Computed values

compound & space group & system & functional & remark & result & experiment \\
\hline
triclinic TlSrFe$_{2}$Br$_{8}$ & P1 & - & r2SCAN+U+rVV10 & - & electron density of states mass 14 m_e; effective density of conduction states at 300 K 1.3e+21 per cm³; distance to the next conduction band of its spin 0.04 eV; hole density of states mass 11 m_e; effective density of valence states at 300 K 9.6e+20 per cm³; distance to the next valence band of its spin 0.56 eV & - \\
monoclinic Ba$_{6}$Te$_{3}$SeS$_{2}$ & C2/m & Te-on-S antisite defect (Te$_\text{S}$), under the most favorable growth conditions for the defect & r2SCAN+rVV10 with HSE06 band edges & - & formation energy with Fermi level in mid gap 0.07 eV & - \\
Ag2MnTeO6 & R3 & at 300 K & r2SCAN+U & - & lattice thermal conductivity (a) 2.7 W/(m K); lattice thermal conductivity (b) 2.7 W/(m K); lattice thermal conductivity (c) 1.0 W/(m K) & - \\
MgPd2PtB & P4/mmm & - & r2SCAN & - & field gradient Vzz (Pd) 2.35 ×10²¹ V/m² & - \\
monoclinic SrSO$_{4}$ & P2$_{1}$/c & at 600 kelvin & r2SCAN & - & lattice thermal conductivity in 100 nm grains 1.2 W/(m K); lattice thermal diffusivity 0.46 mm²/s; heat capacity weighted anharmonic linewidth percent of frequency 4.5 & - \\
orthorhombic Te$_{2}$SO$_{7}$ & Pmn2$_{1}$ & Nb incorporated on the Te sublattice (Nb$_\text{Te}$) & r2SCAN+rVV10 with HSE06 band edges & further charges may be stable & transition level above valence band (+1/-1) 3.05 eV; transition level below conduction band (+1/-1) 1.91 eV; transition level above valence band (-1/-3) 3.42 eV; transition level below conduction band (-1/-3) 1.53 eV & - \\
tetragonal Mg$_{2}$Au$_{2}$Sn & P4/mbm & - & r2SCAN & - & quadrupole coupling size (Au) 119 MHz; highest NQR line (Au) 66.4 MHz & - \\
double perovskite Sr$_{2}$DyNbO$_{6}$ & - & W incorporated on the Nb sublattice (W$_\text{Nb}$) & r2SCAN with HSE06 band edges & 4f levels left out & transition level above valence band (+1/0) 4.16 eV; transition level below conduction band (+1/0) 0.71 eV; transition level above valence band (0/-1) 4.60 eV; transition level below conduction band (0/-1) 0.27 eV & - \\
rhombohedral ordered Ba$_{0.5}$Sr$_{0.5}$O & R$\bar{3}$m & K incorporated on the Ba sublattice (K$_\text{Ba}$), under the most favorable growth conditions for the defect & r2SCAN with HSE06 band edges & - & formation energy with Fermi level at valence band top (charge 0) 0.62 eV; formation energy with Fermi level at valence band top (charge -1) 1.31 eV & - \\
Al$_{0.8}$Sc$_{0.2}$O$_{1.5}$ on gallium nitride & - & - & r2SCAN & a learned potential made the glass & insulator density 3.161 g/cm³; insulator's optical permittivity 3.013 & - \\
LiSrMgAu2 & I-4m2 & - & r2SCAN & - & highest NQR line (Au) 160 MHz & - \\
monoclinic BaAgBiSe$_{3}$ & P2$_{1}$/m & - & r2SCAN with spin–orbit coupling & The undoped crystal's own electrons and holes change the coefficient by 10 μV/K or more up to 10¹⁸ per cm³ at 600 K and up to 10¹⁹ at 900 K, and the second set's often at heavier doping and lower temperature too. Those values, of which some even have their sign reversed, hang on the gap, and on giving electrons and holes the same relaxation time. r2SCAN usually makes a gap too narrow. HSE06 gives these bands a gap of 1.00 eV & undoped conductivity over relaxation time (best conducting, 300 K) 4.4e-05 ×10¹⁸ per Ω m s; undoped conductivity over relaxation time (second, 300 K) 1.2e-05 ×10¹⁸ per Ω m s & - \\
CsCuS6 & P-1 & on the r2SCAN+rVV10 structure & G₀W₀@r2SCAN & - & calculated band gap 2.20 eV & band gap = 2.2 eV \\
orthorhombic TiAuGa & Immm & - & r2SCAN & - & quadrupole coupling size (Au) 210 MHz; highest NQR line (Au) 108 MHz & - \\
cubic magnesium aluminate (111)/trigonal germanium dioxide (10$\bar{1}$0) & - & - & r2SCAN+rVV10 with HSE06 band edges & - & valence offset (film less substrate) 0.10 eV; conduction offset (film less substrate) 1.94 eV & - \\
monoclinic AgZnGaSe$_{3}$ & Cm & - & GW (G₀W₀@r2SCAN) & - & calculated least direct gap 1.46 eV; calculated band gap with spin-orbit coupling 1.43 eV; calculated least direct gap with spin-orbit coupling 1.44 eV & - \\
tetragonal La$_{4}$SnBi$_{2}$ & I$\bar{4}$2d & - & r2SCAN & - & Curie temperature 191 K; mean field temperature 259 K; Curie Weiss temperature 259 K; magnon bandwidth 442 meV & - \\
monoclinic MoS$_{2}$Cl$_{3}$ & P2$_{1}$/c & - & r2SCAN+U+rVV10 & - & mean electron effective mass 2.40 electron masses & - \\
I41md TaP(001) on R-3c Ga2O3(01-12) & - & - & r2SCAN+rVV10 & this method failed a lab check: work of separation & work of separation 1.95 J/m² & - \\
Ba5In4Te4S7 & Imm2 & holes & HSE06 with spin–orbit coupling & - & highest power factor over relaxation time (300 K) 3.0 ×10¹⁰ W/(m K² s); highest power factor over relaxation time (600 K) 5.4 ×10¹⁰ W/(m K² s); highest power factor over relaxation time (900 K) 7.7 ×10¹⁰ W/(m K² s) & - \\
CsZnNpTe3 & Cmcm & - & r2SCAN+rVV10 & - & calculated band gap with spin-orbit coupling 0.65 eV & - \\
antiperovskite K$_{3}$OI & - & Cl incorporated on the O sublattice (Cl$_\text{O}$), under the most favorable growth conditions for the defect & r2SCAN+rVV10 with HSE06 band edges & further charges may be stable & formation energy with Fermi level in mid gap 0.06 eV & - \\
rhombohedral Y$_{2}$P & R$\bar{3}$m & - & r2SCAN+rVV10 & - & plasma frequency 2.91 eV; rms Fermi velocity 4.06 ×10⁵ m/s; resistivity times mean free path 24.0 ×10⁻¹⁶ Ω m²; lowest plasma frequency 1.38 eV; highest plasma frequency 3.43 eV; resistivity times mean free path along best axis 17.3 ×10⁻¹⁶ Ω m² & - \\
orthorhombic Sr$_{2}$CaIr & Pnma & - & r2SCAN & - & field gradient Vzz (Ir) 5.83 ×10²¹ V/m²; field gradient's asymmetry (Ir) 0.34; quadrupole coupling size (Ir) 115 MHz; highest NQR line (Ir) 58.6 MHz & - \\